Computed values

reaction 1/2 [Al(N(CH3)2)3]2(g) + 1/3 [CuCl]3(g) → Cu(s) + Al(N(CH3)2)2Cl(g) + 1/2 HN(CH3)2(g) + 1/2 CH3NCH2(g) / r2SCAN+rVV10//rev-vdW-DF2 (remark: this method missed its lab check, putting depositions too far uphill) / electronic reaction energy ΔEr: 0.43 eV / free energy change of the reaction at 200 °C, 1 bar of each gas: -0.65 eV / free energy change of the reaction at 300 °C, 1 bar of each gas: -0.87 eV / free energy change of the reaction at 400 °C, 1 bar of each gas: -1.08 eV
ZrCl4 adsorbed on a diamond (111) slab with each outermost C capped by one H, coverage 1.14 per nm², intact / r2SCAN+rVV10 / surface distortion energy: 0.00 eV / adsorbate deformation energy: 0.00 eV / adsorbate-slab interaction energy, excluding deformation energies: -0.40 eV / nonlocal correlation contribution to the adsorption energy (dispersion): -0.33 eV / ΔE_ZPE on adsorption: 0.01 eV / highest harmonic wavenumber of the adsorbate: 426 cm-1
reaction Mo((CH3)3CN)2(N(CH3)2)2* → Mo((CH3)3CN)2(N(CH3)2)* + N(CH3)2* on Si-terminated Mo3Si(110) / harmonic transition-state theory on optB88-vdW//rev-vdW-DF2 (remark: the same calculation in rev-vdW-DF2 missed its lab check on barriers; the barrier may be far too high, as the path may not begin at the reactant's lowest pose) / log₁₀ of the forward rate constant kf (s⁻¹) at 200 °C: 4.8 / log₁₀ of the forward rate constant kf (s⁻¹) at 300 °C: 6.3 / log₁₀ of the forward rate constant kf (s⁻¹) at 400 °C: 7.3
tantalum(IV) carbide [Fm-3m], Ir replacing Ta / r²SCAN / Bader charge on Ir: 0.58 e / local magnetic moment on Ir: 0 μ_B / relaxation volume: -0.6 Å^3 / nearest Ir–C separation: 2.23 Å